First-principles data

According to r2SCAN+SOC, Al5Ni3Pt2 (space group C2/m) (+1.5% biaxial strain in the (001) plane) has an electronic density of states near the Fermi level (within about 0.2 eV) of 0.379 states/eV per atom.
At the r²SCAN level, LaPtAlO6 (space group P312) (-1% biaxial strain in the (10-10) plane) shows an electronic density of states near the Fermi level (within about 0.2 eV) of 0.882 states/eV per atom, a ΔE vs. the undeformed cell of 1.854 meV/atom and a direction-averaged in-plane stress σ_ip (positive for tension) of -2.158 GPa.
At the r2SCAN-L level, IrMo3N (space group Pm-3m) (on the lattice of Cr3IrN) shows an electronic density of states near the Fermi level (within about 0.2 eV) of 0.694 states/eV per atom.
At the LDA level, IrMnO4 (space group P2/m) (+2% biaxial strain in the (100) plane, other dimensions held) shows an electronic density of states near the Fermi level (within about 0.2 eV) of 0.492 states/eV per atom, a spin polarisation in the vicinity of the Fermi level of 31.40 % and a highest spin moment of any atom of 2.745 Bohr magnetons.
According to HSE06, W2Ru5Al (space group Amm2) (on the lattice of W2Ru5Co) has an electronic density of states near the Fermi level (within about 0.2 eV) of 0.498 states/eV per atom.
According to r²SCAN, Sc2InSe (space group R-3m) (+3% uniaxial strain along [11-20], other dimensions held) has an electronic density of states near the Fermi level (within about 0.2 eV) of 0.539 states/eV per atom, a ⟨v_F⟩ of 3.980 10⁵ m/s, a ΔE vs. the undeformed cell of 6.895 meV/atom and a uniaxial tensile stress (negative in compression) of 3.247 GPa.
According to LDA, CuSb2Sn6 (space group P-62m) (remark: doubtful) has an electronic density of states near the Fermi level (within about 0.2 eV) of 0.462 states/eV per atom.
According to WC, AlRe5 (space group Cmmm) has an electronic density of states near the Fermi level (within about 0.2 eV) of 0.960 states/eV per atom.
At the r²SCAN level, Cl5Cs2Rh (space group P4/mmm) shows an electronic density of states near the Fermi level (within about 0.2 eV) of 0.630 states/eV per atom and a highest spin moment of any atom of 0.221 Bohr magnetons.
At the WC level, Zr6RuSi2 (space group P-62m) (on the lattice of Zr6RuGa2) shows an electronic density of states near the Fermi level (within about 0.2 eV) of 1.031 states/eV per atom.
At the PBEsol level, Ir2MnZn5 (space group I4/mmm) shows an electronic density of states near the Fermi level (within about 0.2 eV) of 0.481 states/eV per atom, a spin polarisation in the vicinity of the Fermi level of -36.35 % and a highest spin moment of any atom of 3.242 Bohr magnetons.
According to r2SCAN+D3(BJ), MoS6TaW (space group Cm) (+1% biaxial strain in the (001) plane) has an electronic density of states near the Fermi level (within about 0.2 eV) of 0.285 states/eV per atom, a ΔE vs. the undeformed cell of 1.398 meV/atom and a direction-averaged in-plane stress σ_ip (positive for tension) of 1.375 GPa.
At the r²SCAN level, B19 IrW (space group Pmma) (+2.4% uniaxial strain along [001], other dimensions held) shows an electronic density of states near the Fermi level (within about 0.2 eV) of 0.650 states/eV per atom, a ΔE vs. the undeformed cell of 15.61 meV/atom and a uniaxial tensile stress (negative in compression) of 13.39 GPa.
According to r²SCAN, Se4Zr5 (space group I4/m) has an electronic density of states near the Fermi level (within about 0.2 eV) of 0.629 states/eV per atom, a VRH shear modulus G of 34.51 GPa, a VRH Young's modulus of 91.02 GPa, a C11 of 114.8 GPa, a C12 of 67.08 GPa and a C13 of 60.84 GPa.
At the PBEsol level, BaLaPt (space group P4/nmm) (on the lattice of BaCaPt) (remark: doubtful) shows an electronic density of states near the Fermi level (within about 0.2 eV) of 1.072 states/eV per atom.
According to vdW-DF, Ba2Pd3 (space group R-3m) has an electronic density of states near the Fermi level (within about 0.2 eV) of 0.169 states/eV per atom.
At the HSE06+D3(BJ) level, MoS2 (space group R-3m) shows an electronic density of states near the Fermi level (within about 0.2 eV) of 0.240 states/eV per atom, a ⟨v_F⟩ of 5.053 10⁵ m/s, a VRH shear modulus G of 62.82 GPa, a VRH Young's modulus of 143.2 GPa, a C11 of 225.7 GPa and a C12 of -1.05 GPa. In the lab, MoS2 (phase not stated) shows a Young's modulus of 270 GPa (single and few-layer).
According to r²SCAN, GePdTi (space group P-62m) (+1% uniaxial strain along [1-100]) has an electronic density of states near the Fermi level (within about 0.2 eV) of 0.439 states/eV per atom, a ΔE vs. the undeformed cell of 0.655 meV/atom and a uniaxial tensile stress (negative in compression) of 1.534 GPa.
At the WC level, Cd2NiTiZn4 (space group P4/mmm) shows an electronic density of states near the Fermi level (within about 0.2 eV) of 0.406 states/eV per atom.
According to mBEEF, CaIrO3 (space group P6_322) (at 4 GPa) has an electronic density of states near the Fermi level (within about 0.2 eV) of 0.539 states/eV per atom.
At the optB86b-vdW level, AgAuNi6 (space group P4/mmm) (spins ferromagnetic) shows an electronic density of states near the Fermi level (within about 0.2 eV) of 1.496 states/eV per atom, a spin polarisation in the vicinity of the Fermi level of -74.15 % and a highest spin moment of any atom of 0.541 Bohr magnetons.
According to LDA, S2Se4Sn2Ta (space group C2/m) (+0.75% shear strain between [010] and [100]) has an electronic density of states near the Fermi level (within about 0.2 eV) of 0.223 states/eV per atom.
According to MS-B86bl, Cr3Mo2 (space group I4/mmm) has an electronic density of states near the Fermi level (within about 0.2 eV) of 0.697 states/eV per atom.
At the optB88-vdW level, infinite-layer CuO2Sr (space group P4/mmm) shows an electronic density of states near the Fermi level (within about 0.2 eV) of 0.186 states/eV per atom and a ⟨v_F⟩ of 6.559 10⁵ m/s.
According to r2SCAN+rVV10, Ca4Pd3PtZn2 (space group C2) has an electronic density of states near the Fermi level (within about 0.2 eV) of 0.383 states/eV per atom.
At the HSE06 level, FeIn3Mg (space group Pm-3m) (remark: not the ground state; doubtful) shows an electronic density of states near the Fermi level (within about 0.2 eV) of 0.389 states/eV per atom.
According to r2SCAN-L, Mo2Nb2Ti3 (space group C2/m) has an electronic density of states near the Fermi level (within about 0.2 eV) of 1.228 states/eV per atom.
At the TM level, As2Te5 (space group C2/m) shows an electronic density of states near the Fermi level (within about 0.2 eV) of 0.111 states/eV per atom.
At the GFN1-xTB (tight binding) level, NbTiMoS6 (space group P3m1) (remark: doubtful: it relaxed to a cell whose proportions differ from the given one's by over 8%) shows an electronic density of states near the Fermi level (within about 0.2 eV) of 0.850 states/eV per atom.
At the r²SCAN level, CoRuP2 (space group P21/m) (+1% uniaxial strain along [010]) shows an electronic density of states near the Fermi level (within about 0.2 eV) of 0.277 states/eV per atom, a ΔE vs. the undeformed cell of 0.854 meV/atom and a uniaxial tensile stress (negative in compression) of 2.395 GPa.
At the HSE06 level, LaIrCu (space group Imma) shows an electronic density of states near the Fermi level (within about 0.2 eV) of 0.284 states/eV per atom.
At the PBEsol level, Cu2MnRh5 (space group I4/mmm) (+1.6% biaxial strain in the (100) plane, other dimensions held) shows an electronic density of states near the Fermi level (within about 0.2 eV) of 1.042 states/eV per atom, a spin polarisation in the vicinity of the Fermi level of 27.18 %, a highest spin moment of any atom of 2.572 Bohr magnetons, a ΔE vs. the undeformed cell of 10.19 meV/atom and a direction-averaged in-plane stress σ_ip (positive for tension) of 7.481 GPa.